Simulation summary

HSE06 hybrid DFT gives LaOsSi3 in I4mm (remark: without LO-TO splitting) an ω_max(Γ) of 405 cm-1.
r2SCAN meta-GGA predicts that RhLi₃O₄ in Cmmm has a cell volume per atom of 9 Å3/atom.
HSE06 hybrid DFT predicts that NiSi2 in Fm-3m (-1% biaxial strain in the (001) plane) (remark: without LO-TO splitting) has an ω_max(Γ) of 347 cm-1.
CHGNet 0.3.0 (machine-learned potential) gives C40 vanadium disilicide in P6₂22 (-1.2% strain applied along the [112̄0] axis) a ΔE vs. the undeformed cell of 0.414 meV/atom and a uniaxial stress σ (positive in tension) of -0.933 GPa.
optB86b-vdW gives Rb2HfCl2I4 in C2/m (remark: doubtful: it includes the strain energy of another functional's geometry) a formation energy from the elements of -1.8 eV atom⁻¹.
AM05 gives KCdCl2Br in P4/mmm a calculated band-gap energy of 1.3 eV.
DFT (PBEsol) gives GaSc₇N₈ in Cmmm a lowest zone-center optical phonon frequency (negative if imaginary) of 119.1 cm-1, an average lattice thermal conductivity at 300 K of 8.816 W/(m K) and an orientation-averaged phonon thermal conductivity at 300 K for isotopically pure material of 8.824 W/(m K).
optB86b-vdW+U gives IrScSi₃ in I4mm a cell volume per atom of 16 Å3/atom.